Simulation summary

Task: estimate the BEEF-vdW result for Ta2VSnSe8 [No. 156] (-3% strain along the [11-20] axis, no transverse cell relaxation).
Answer: electronic DOS in a window of about ±0.4 eV centered on the Fermi energy 0.475 states/eV per atom, spin polarisation in the vicinity of the Fermi level 29.88 % and largest on-site spin moment 1.278 Bohr magnetons

Task: estimate the r2SCAN result for BaLa2CuS5 [No. 140].
Answer: electronic DOS in a window of about ±0.4 eV centered on the Fermi energy 0.549 states/eV per atom

Task: estimate the LDA result for Zr2WReS8 [Pmm2].
Answer: electronic DOS in a window of about ±0.4 eV centered on the Fermi energy 0.427 states/eV per atom

Q: What does HSE06 give for KRbU2O6 [No. 225] (+3% [111] uniaxial strain) (remark: doubtful: the result may have an error that comes from the set-up or the analysis)?
A: The median energy of optical transitions is 10.29 eV.

Task: estimate the HSE06 result for Ru3Ni7 [No. 12] (constrained to the Fe3Ni7 lattice).
Answer: calculated band-gap energy 0.0 eV

Task: estimate the MACE-MPA-0 (machine-learned potential) result for Mg2Y2MnS6 [No. 12].
Answer: ΔHf -1.5 eV per atom

Task: estimate the PBEsol+DMFT result for LuCr2Ga2 [No. 139].
Answer: largest long-lived d-shell local moment in the paramagnetic state 0.735 Bohr magnetons, largest instantaneous d-shell magnetic moment 2.246 Bohr magnetons and mass enhancement factor 1.647

Task: estimate the vdW-DF-cx result for Na2MnSnTe4 [No. 81].
Answer: total magnetic moment per atom 0.0 Bohr magnetons per atom

Task: estimate the PET-OMat-S (machine-learned potential) result for LaTi2BiO6 [I4mm] (remark: without LO-TO splitting).
Answer: highest Γ-point phonon frequency 802 1/cm

Measurements on MnSe2 (P-3m1) find a saturation moment per atom of 1.3 μB (monolayer, film, approximate, MBE-grown on GaSe-seeded GaAs).
Q: What does LDA+SOC give for MnSe2 [No. 164] (up-up-down magnetic order)?
A: The total magnetic moment per atom is 0.3 Bohr magnetons per atom.

Task: estimate the PBEsol result for UNi2Ge2 [No. 139].
Answer: total magnetic moment per atom 0.0 Bohr magnetons per atom

Task: estimate the LAK result for MgAlNO [Pmc21].
Answer: calculated direct band gap 4.242 eV

Q: What does PBEsol give for FeIn4 [No. 229]?
A: The total magnetic moment per atom is 0.4 Bohr magnetons per atom.

Q: What does PET-OMat-S (machine-learned potential) give for Co6BSn2 [P-62m]?
A: The lowest optical phonon frequency at Γ (imaginary shown as negative) is 81.29 1/cm.

Q: What does r2SCAN give for Zr2Ti2Au [No. 65]?
A: The volume is 20 Å³ per atom.

Task: estimate the rev-vdW-DF2 result for CuO2 [No. 141].
Answer: electronic DOS in a window of about ±0.2 eV centered on the Fermi energy 1.021 states/eV per atom and ΔE relative to Cmcm 30.63 meV atom⁻¹